LDA predicts that a P(Se) center (site 2 of 3) in TaMoSSe3 in P3m1, No. 156 (16.7% P substitution) has a density of electronic states g(E) within roughly 0.4 eV on either side of the Fermi level of 0.418 states/eV per atom. MS2 gives a Na(Hf) center in HfZr2N3 in P-3m1, No. 164 (25% Na substitution) a density of electronic states g(E) within roughly 0.4 eV on either side of the Fermi level of 0.285 states/eV per atom. r²SCAN predicts that a Zr(Mo)^{0} center in ZrMoS4 in P-6m2, No. 187 (cell size N_atoms = 24) (remark: doubtful: the average over energy may be far from the value at the Fermi level itself, and can even change the other way) has a density of electronic states g(E) within roughly 0.4 eV on either side of the Fermi level of 0.290 states/eV per atom. GGA-PBEsol gives a neutral Ge-on-Sn antisite in SnSi2Ge3 in P3m1 (24-atom cell) a density of electronic states g(E) within roughly 0.4 eV on either side of the Fermi level of 0.079 states/eV per atom.